DFT results

MoP (space group P-6m2), Ru migration by the vacancy mechanism, on P's site, paired with a vacancy of P by optB86b-vdW on r²SCAN geometries (remark: not checked against measurements; an upper bound; a lower path may be missing; activation energies built on it missed their lab check) => migration energy in the (001) plane 2.08 eV, upper-bound activation energy for migration in three dimensions 3.35 eV, highest saddle-point energy for solute jumps, relative to the most stable solute–vacancy pair 1.37 eV
LiTaO$_3$ (lithium tantalate) (space group R3c, #161), LiNbO$_3$-type, uniaxial strain perpendicular to (11$\bar{2}$0), lateral lattice parameters fixed by r²SCAN => bond distance r_Li–O (bond with the largest elongation, ε$_{tensile}$ = 9%) 2.639 Å, bond distance r_Li–O (bond with the largest elongation, ε$_{tensile}$ = 12%) 2.965 Å, bond distance r_Li–O (bond with the largest elongation, ε$_{tensile}$ = 15%) 3.241 Å, bond distance r_Li–O (bond with the largest elongation, ε$_{tensile}$ = 18%) 3.474 Å
H/Si(001)-(2×1) surface, reaction GeH3SiH3(g) + H* → SiH3* + GeH4(g) (exchange with a surface group; the two bonds swap partners) at a surface Ge atom next to Ge, calculated in a cell of 2.36 square nanometers by HSE06-D3(BJ)//r²SCAN+rVV10 (remark: not checked against measurements) => adsorption energy prior to reaction (negative values indicate binding) -0.52 eV, ΔE$_{rxn}$ (separated reactants → separated products) -0.37 eV, reaction energy from isolated reactants to adsorbed products (before desorption) -0.63 eV, gaseous product desorption energy 0.25 eV
gas-phase reaction BBr3(NCMe) → BBr3 + MeCN, NCMe: acetonitrile by a collision-limit estimate on r²SCAN-D4//PBE0-D3(BJ) (remark: not checked against measurements; at the collision or kT/h limit) => common logarithm of an upper bound on the high-pressure-limit rate constant in s⁻¹ at 300 °C 13.1
ZrCp(NMe2)3 adsorbed on α-quartz SiO2(0001) with 9.7 geminal silanols per nm², molecular adsorption, coverage 0.70 nm⁻² by r²SCAN+rVV10 (remark: this method missed its lab check) => binding energy to the surface (negative if bound) -0.87 eV
Si on Ga's site near the interface of amorphous SiO2 on amorphous InGaZnO4, 2.5 Å into the amorphous InGaZnO4 from interface 1 by HSE (remark: one site in one model; shallow levels aren't counted) => stable charge q between the valence and conduction band edges of a-InGaZnO$_4$ 1 e
gaseous AlEtCl2, name: dichloro(ethyl)aluminium by r²SCAN-D4//ωB97X-D3(BJ) (remark: not checked against measurements) => EA (adiabatic) 0.96 eV, vertical detachment energy of the anion 2.00 eV
amorphous In-Ga-Zn oxide (In:Ga:Zn = 4:2:3), In atom (bonded to 5 O at 2.09 to 2.24 Å), defect-free, quenched sample 4 by HSE06 on r²SCAN geometries (remark: such values missed their lab check, which had only other elements; a learned potential made the glass) => QCC C_Q for In-115 239 MHz
formation of [InF$_4$(H$_2$O)$_2$]⁻ from [InF$_3$(H$_2$O)$_4$] and F⁻ in aqueous solution with release of 2 H$_2$O by PBE0-D3(BJ)/SMD//B3LYP-D4 with no outer waters (remark: the same calculation in ωB97M-V/SMD missed its lab check; the method's mean absolute error on like measurements is 8.8 log units) => log K for binding at 25 °C 18.2
a free-standing (011) film of 5 cation layers cut from polar orthorhombic (Pmn21) HfO2, indexed on a 3.4 × 5.1 × 3.8 Å cell, in-plane lattice relaxed, with areas as cut, bare, faces named by its polarization as cut by r²SCAN+rVV10 (remark: not checked against measurements; the film left that phase as it relaxed, and what it became depends on the search) => interlayer spacing between cation layers 1 and 2 (numbered from the positively polarized surface) 3.167 Å, interlayer spacing between cation layers 2 and 3 (numbered from the positively polarized surface) 3.158 Å, interlayer spacing between cation layers 3 and 4 (numbered from the positively polarized surface) 3.158 Å, interlayer spacing between cation layers 4 and 5 (numbered from the positively polarized surface) 3.167 Å
(411) twinning boundary of C11b WSi$_2$ by r²SCAN => minimum Si-Si distance 2.25 Å, smallest distance between an silicon atom and any tungsten atom 2.45 Å, minimum W-W distance 2.72 Å
isolated neutral Si–Ar diatomic system, different orbitals for different spins, lowest state found by scalar-relativistic r²SCAN => expectation value of the S² operator with the atoms 0.15 Å apart 0.00, expectation value of the S² operator with the atoms 0.2 Å apart 0.00, expectation value of the S² operator with the atoms 0.25 Å apart 0.00, expectation value of the S² operator with the atoms 0.3 Å apart 0.00, expectation value of the S² operator with the atoms 0.35 Å apart 0.00, expectation value of the S² operator with the atoms 0.4 Å apart 2.00